CsCl-type RhIn in Pm-3m, Ni substituting for Rh, 12.5% Ni
functional: GGA-PBEsol
density of states within about 0.4 eV of the Fermi energy: 0.530 states/eV per atom

MgTi2Pt2 in P4/mbm, no. 127
functional: EAM (force field)
remark: doubtful: it relaxed to a cell whose proportions differ from the given one's by over 8%; without LO-TO splitting
ω_max(Γ): 257 cm⁻¹

Sc3Cu4Ge4 in Immm, no. 71
functional: HSE
density of states within about 0.4 eV of the Fermi energy: 0.186 states/eV per atom

NaLiNb2Se4 in P-3m1, no. 164, (10-10) slab, 12.1 Å thick film
functional: r²SCAN
calculated band gap: 0.00 eV

LaPdSi in I4_1md, no. 109
functional: BEEF-vdW
density of states within about 0.4 eV of the Fermi energy: 0.649 states/eV per atom

Nb2Ta3Al in R-3m, no. 166
functional: SCAN
calculated band gap: 0.00 eV

ε-iron monosilicide in P2_13, no. 198, (001) slab, 8.8 Å thick film
functional: r2SCAN+rVV10
total magnetic moment per atom: 0.74 μ_B/atom

InAl4Sb5 in I-4m2, no. 119, (100) slab, 4.4 Å thick film
functional: WC
remark: doubtful: it includes the strain energy of another functional's geometry
specific surface energy: 0.53 J/m²